DFT results

formula	symmetry	system	measured	theory	calculated energy band gap [eV]
O4 Si1 Zn2(101)	I-42m, No. 121	film 8.1 angstroms in thickness	bulk O4 Si1 Zn2 (willemite, R-3): band gap 5.4 eV	r2SCAN meta-GGA	3.45
BaSrZnP2	Cmc21	(100) surface, 8.5 Å film	-	DFT (PBEsol)	0.74
Hg1 La1 Pd1 Rh3	R3m, No. 160	-	-	PBEsol+SOC	0.00
La2 Sc1 Zn1(110)	P4mm, No. 99	film 7.5 angstroms in thickness	-	HSE06 hybrid DFT	0.00
Nb2 O6 Ta1(001)	P4_2/mnm, No. 136	film 8.7 angstroms in thickness	-	PBEsol+DMFT	0.00
C1 O5 Ti4(100)	C2/m, No. 12	film 12.2 angstroms in thickness	-	OFR2	0.00
Sc2 Y3(001)	C2/c, No. 15	film 4.1 angstroms in thickness	-	HSE06 hybrid DFT	0.00
Rb4 S1 Se4 Te1	Cm, No. 8	-	-	PBE0	2.46
Cu2 Pd1 Y4 Zn1(11-20)	R-3m, No. 166	film 12.2 angstroms in thickness	-	HSE06 hybrid DFT	0.00
Al1 C1 V2	-	thin (11-20)-oriented layer, roughly 7 angstroms thick, using the ordered phase's crystallographic axes, outermost aluminum atoms replaced by indium	-	DFT (PBEsol)	0.00
Al1 Fe1 Mn1 Zn1	Pmmm, No. 47	-	-	DFT (PBEsol)	0.00
Hf5Al	P-62m	-	-	HSE06 hybrid DFT	0.00